First-principles data

- clean m-ZrO2(-111), surface Zr atom (bonded to 6 O, and to S of the adsorbate; 1.3 Å below the adsorbate-free surface's top heavy atom) beside reacted BuSH (split into C4H9S (on Zr) and H (on O)), adsorbed at an areal density of 0.75/nm²: r²SCAN on r²SCAN+rVV10 geometries (remark: other products may be lower) Bader charge of Zr (ground state) 2.58 e, Bader charge of Zr (with the core hole, counting its charge) 2.57 e
- clean Si(100)-p(2×2) asymmetric-dimer surface after addition of 13.5 F/nm², one impact of a neutral 50 eV Ar atom, incidence at 30° to the normal, projectile path 1.53 Å from F raised 1.0 Å above the top and 1.74 Å from F raised 0.9 Å above the top, 0 K slab, depths from the highest atom of the host, negative above it: r²SCAN molecular dynamics (remark: one trajectory, not a mean) kinetic energy of the slab (at 453.1 fs) 10.00 eV, kinetic energy of the slab (at 493.2 fs) 9.34 eV, kinetic energy of the slab (at 698.8 fs) 6.74 eV
- Ru2Al3 (space group I4/mmm), Ca diffusing by the vacancy mechanism, replacing aluminum, with an aluminum-site vacancy as its partner: RPBE on r²SCAN geometries (remark: not checked against measurements) solute-vacancy binding energy (positive if they attract) 0.56 eV
- β-Si3N4 (0001) surface without adsorbates, surface Si atom (bonded to 3 N, and to F of the adsorbate; 1.7 Å below the adsorbate-free surface's top heavy atom) beside reacted CF4 (split into CF2 (on N) and 2 × F (on Si)), adsorbed at an areal density of 0.67/nm²: r²SCAN ΔSCF on r²SCAN+rVV10 geometries (remark: its lab check passed, but had no case like this; the surface is metastable, as it has a lower form; other products may be lower) core-level Si 2p3/2 binding energy (from the vacuum level of the adsorbate-free surface, calibrated to one measured line) 107.34 eV, core-level Si 2p3/2 binding-energy shift (relative to the substrate's own line) 0.54 eV, initial-state part of the Si 2p3/2 shift (relative to the substrate's own line) 0.26 eV, final-state (screening) part of the Si 2p3/2 shift (relative to the substrate's own line) 0.28 eV
- amorphous Ga-Zn-O with Ga:Zn = 1:1, Zn atom (bonded to 4 O; 3.54 Å from the defect) at an O vacancy holding two H (charge 0; as two H on metals; the missing O was bonded to 2 Ga and 1 Zn; nearest metals Ga at 1.7 Å, Ga at 2.0 Å, Zn at 2.4 Å, Zn at 3.0 Å and Zn at 3.3 Å): HSE06 on r²SCAN geometries (remark: such values missed their lab check; a learned potential made the glass) quadrupole coupling C_Q of ⁶⁷Zn 25.6 MHz
- adsorbed Au monomer on compressively strained W(110) (1.5%, biaxial): r²SCAN+rVV10 (remark: this method missed its lab check on metal adatoms) adsorption energy from the free atom (negative if bound) -4.182 eV
- H-containing amorphous SiBCN (8 at.% H, simulated as Si28B24N54C8H10), one Xe atom: r²SCAN on r²SCAN+rVV10 geometries (remark: not checked against measurements; the glass is a bond-switching model; in some cells what the saddle joins is unconfirmed, or a structure isn't fully relaxed, or the barrier is only a lower bound for its path, or one of the path's saddles is unconfirmed, so the barrier may be too low) barrier to permeation (highest point of the easiest path through the glass, relative to the free gas, median over 5 cells) 3.76 eV
- ordered Ga0.875Al0.125As (space group F-43m), Pd replacing Al, alloy with ordered site occupancies: r2SCAN meta-GGA Bader charge of the Pd atom (defect charge 0) -0.11 e, Bader charge of the Pd atom (defect charge -1) -0.12 e, Bader charge of the Pd atom (defect charge -2) -0.20 e
- α-Al2O3 (space group R-3c), Cl on O's site next to Cl on O's site, charge +1, spin 1/2, about C1 symmetry, nucleus: Cl with 3 Al at 2.13 to 2.31 Å, part of the defect, 2.79 Å from the atom with the most spin: DD-PBE0 on HSE06 geometries (remark: this charge is never the stable one) quadrupole coupling eQVzz/h of ³⁵Cl -14.0 MHz, net spin on the atom (in its Voronoi cell) 0.000 electrons
- amorphous In-Ga-O with In:Ga = 2:1, O atom (bonded to 2 In and 2 Ga; 3.94 Å from the defect) at interstitial H (charge -1; as H on metal; nearest metals In at 1.7 Å, Ga at 2.6 Å, In at 2.8 Å, In at 3.0 Å and In at 3.4 Å): LAK on r²SCAN geometries (remark: such values missed their lab check; a learned potential made the glass; usually not the lowest form at this charge; includes a lasting rearrangement of the glass; the sign means little, as η is near 1) quadrupole coupling C_Q of ¹⁷O -1.70 MHz
- Cu (space group Fm-3m), Co-Ti pair (Co on Cu's site and Ti on Cu's site), 108-site supercell, 4.39 Å apart, on lattice sites 4.37 Å apart, sharing 2 host neighbours: RPBE on rescaled r²SCAN geometries (remark: the same calculation in r2SCAN missed its lab check on indium's pairs in Cu and Ag) binding energy (positive if they attract) 0.049 eV
- bare ZrN(100), ordered monolayer of the thiol C6H6S (R-SH → RS* + ½ H2, R = phenyl), 3.82 molecules per nm², 2 per cell: BEEF-vdW on rev-vdW-DF2 geometries (remark: not checked against measurements) reaction energy per molecule (from the uncoated surface and the gas, negative if favourable) -1.84 eV, work function of the uncoated surface 2.71 eV
- additional tantalum atom in the amorphous Ni50Zr50 matrix, largest-void insertion with ionic relaxation, mean of the per-site values: r2SCAN meta-GGA (remark: not checked against measurements; a learned potential made the glass) solution energy (against bulk Ta) 0.62 eV, solution energy at the easiest hop's saddle (against bulk Ta) 1.97 eV
- reaction Rh(MeCp)(chd)* → Rh(chd)* + (MeCp)* on Rh(211) precovered with 7.9 NH per nm², 1.78 nm² cell, chd: 1,3-cyclohexadiene: harmonic transition-state theory on rev-vdW-DF2 (remark: this method missed its lab check on clean surfaces' barriers; getting through the layer probably has a higher barrier; may be too fast, as any rise to the separated fragments isn't counted) log10 of the forward rate constant in s⁻¹ (200 °C) 3.7, log10 of the forward rate constant in s⁻¹ (300 °C) 5.0, log10 of the forward rate constant in s⁻¹ (400 °C) 5.9, log10 of the reaction probability per collision from the gas (300 °C, if the layer doesn't block it) -4.3
- gaseous nitrous oxide (N2O), N atom (bonded to N), isolated-molecule calculation: all-electron r²SCAN ΔSCF on r²SCAN+rVV10 geometries core-level N 1s binding-energy shift (relative to N bonded to 3 H in gaseous NH3) 2.99 eV
- tetragonal SrTiO3(001) with a SrO top layer, originally bare, after O-to-Cl substitution of 2.5 O per nm² at 2 Cl per replaced O, lateral cell area of 1.21 nm²: RPBE//r²SCAN+rVV10 (remark: a rebuilt layer, which a real surface needn't reach) shift of the vacuum level from the unmodified surface (against the potential deep in the slab) 2.87 eV
- Ni(CH2CHCH2)2* scission to Ni(CH2CHCH2)(CH2CHCH)* + H* on Si-terminated NiSi2 (111) precovered by 7.8 H nm⁻², simulation cell of 1.15 nm² in the surface plane: harmonic transition-state theory on RPBE//rev-vdW-DF2 (remark: the barrier may be too high, as the path starts above the reactants' lowest state; the layer rearranges into a higher form than its reference, and a lower one may exist; may be too fast, as any rise to the separated fragments isn't counted) log10 of the reaction probability per collision from the gas (300 °C, if the layer doesn't block it) -21.3
- H absorbed interstitially below the TiN(100) surface, 1.4 H atoms/nm², lowest-energy site 2.15–4.3 Å below the surface: r²SCAN+rVV10 on rescaled rev-vdW-DF2 geometries (remark: the same calculation in rev-vdW-DF2 missed its lab check on pure metals) absorption energy (H taken from gaseous ½ H2, negative if exothermic) 2.39 eV
- vanadium mononitride (space group P-6m2), Pt solute, element-rich limits at μi = μi(pure element) or where a vacancy formation energy reaches zero, other compounds neglected: r2SCAN meta-GGA (remark: this method missed its lab check; this route is in doubt) equilibrium activation energy of diffusion by V vacancies, from its most stable site (V-rich) 6.54 eV, equilibrium activation energy of diffusion by V vacancies, from its most stable site (N-rich) 3.83 eV
- ordered Hf0.5Zr0.5O2 (space group Pc), C replacing O complexed with W replacing Hf, polar orthorhombic polymorph, (001) planes occupied alternately by hafnium and zirconium, defect of net charge -2 at the oxygen position 2.13 to 2.25 Å from 2 Hf and 2.13 to 2.26 Å from 2 Zr: r2SCAN meta-GGA (remark: such values missed their lab check, which had only other elements; the frozen core may make Hf's shifts 10 to 20% too large) initial-state Hf 4f binding-energy shift from the perfect crystal (one atom 2.6 Å from the defect's centre) -0.57 eV, initial-state Hf 4f binding-energy shift from the perfect crystal (one atom 3.8 Å from the defect's centre) -0.51 eV
- bare cubic TaN(100), distorted, C atom (bonded to 3 H and C; one of 4 alike) of intact adsorbed Si(OEt)4, coverage 0.65 per nm²: PBEsol ΔSCF on r²SCAN+rVV10 geometries (remark: its lab check passed, but had no case like this; the thin slab distorts; the surface is metastable, as it has a lower form; the slab is probably too thin, so it may be 0.4 eV off; the hole is probably overscreened in this small cell) core-level C 1s binding energy (from the Fermi level, calibrated to one measured line) 285.81 eV
- surface reaction NH3_ads + O_ads → NH2_ads + OH_ads on Al-terminated Ni2Al3(10-11): r²SCAN+rVV10//rev-vdW-DF2 (remark: the same calculation in rev-vdW-DF2 missed its lab check) activation barrier from the separately adsorbed reactants 0.45 eV
- α-cristobalite SiO2(101) with 4.9 single silanols per nm², band of the O-H stretch of OH bonded to Si (one mode per cell) at the reacting site after the step O-MoOCl3* + H2S → O-MoOCl2(SH)* + HCl (earlier: MoOCl4 binds at O-H and loses Cl as HCl), 1.6 nm² cell: DFT (PBEsol) (remark: not checked against measurements; the product may have lower forms; rough, from few k-points) infrared intensity (per cell, summed over both in-plane directions) 11 km/mol
- ruthenium aluminide (space group Pm-3m), Si_Al + O_i defect complex, CsCl-type structure, 108-site supercell: PBEsol on rescaled r²SCAN geometries (remark: not checked against measurements) binding energy (of the most stable configuration found, positive if they attract) 0.001 eV
- amorphous In-Zn-O with In:Zn = 1:1, Zn atom (neighbours O at 1.92, 1.93, 2.03 and 2.06 Å; nearest metal In at 3.12 Å), quenched, defect-free, sample ID 7: r²SCAN ΔSCF (remark: not checked against measurements; a learned potential made the glass) core-level Zn 2p binding-energy shift (relative to its element's mean in the defect-free film) -0.07 eV
- O vacancy near the amorphous HfO2/amorphous SiO2 interface, at a depth of 0.8 Å in amorphous SiO2 from interface 1: r2SCAN meta-GGA (remark: one site in one model; a nearby site is lower; a lower state of another sort isn't counted; the same calculation in HSE06 missed its lab check) transition level above valence band of amorphous HfO2 (+2/0) 1.19 eV
- Ge(100)-(2×1), with one SH and one H on each dimer, and every SH on the same side of the row, band of the symmetric Si-C stretch of CH3 bonded to Si (one mode per cell) at the reacting site after the step S-H* + SiMe3(NMe2) → S-SiMe3* + HNMe2, 1.3 nm² cell: DFT (PBEsol) (remark: not checked against measurements; the product may have lower forms) infrared intensity (per cell, field normal to the surface) 8.5 km/mol
- gallium(III) nitride (space group P63mc), N recoil, wurtzite, coordinated by 4 Ga, 192-atom supercell at 0 K, recoil direction about 3° from [000-1] and 3° from the direction to a bonded neighbor, impact parameter 0.1 Å with the Ga atom 1.9 Å ahead: r²SCAN molecular dynamics farthest excursion of the struck atom (after a recoil of 11.9 eV) 1.45 Å, farthest excursion of the struck atom (after a recoil of 14.3 eV) 1.53 Å, farthest excursion of the struck atom (after a recoil of 17.2 eV) 1.61 Å, farthest excursion of the struck atom (after a recoil of 20.6 eV) 1.68 Å, farthest excursion of the struck atom (after a recoil of 24.8 eV) 1.75 Å, farthest excursion of the struck atom (after a recoil of 29.7 eV) 1.81 Å
- BH2 adsorbed on Mo(110) precovered with 2.3 acac per nm², 1.75 nm² cell, acac: acetylacetonate: optB88-vdW//rev-vdW-DF2 (remark: the same calculation in rev-vdW-DF2 missed its lab check on clean surfaces; the layer rearranges into a higher form than its reference, and a lower one may exist; the layer has a lower arrangement that the search missed; the clean surface's cell may differ in width) change in adsorption energy from the clean surface (positive if weaker) 0.29 eV
- the reaction Al(N(CH3)2)I2* → Al(N(CH3)2)I* + I* on Al-terminated D023-ZrAl3(110): RPBE//rev-vdW-DF2 (remark: no saddle was found on the path; the top lies below the separated reactants or products) energy of the proposed path's top above the adsorbed reactant -0.05 eV, energy of the proposed path's top relative to the gas-phase reactant -1.56 eV
- CH3N* dissociating to CH2N* + H* on Al/Cu-terminated η2-CuAl(001) (b < c < a): harmonic transition-state theory on optB88-vdW//rev-vdW-DF2 (remark: the same calculation in rev-vdW-DF2 missed its lab check on barriers) log10 of the forward rate constant in s⁻¹ (200 °C) 9.7, log10 of the forward rate constant in s⁻¹ (300 °C) 10.2, log10 of the forward rate constant in s⁻¹ (400 °C) 10.5, log10 of the backward rate constant in s⁻¹ (300 °C, per site at unit coverages) 10.8
- bixbyite indium(III) oxide (space group Ia-3), Ir replacing In, In site with O coordination number 6 and average bond distance 2.18 Å, supercell moment 2 μB for charge +2, 1 μB for charge +1: DD-r²SCAN (remark: such values missed their lab check) emission width at 0 K (electron capture at charge +2) 0.49 eV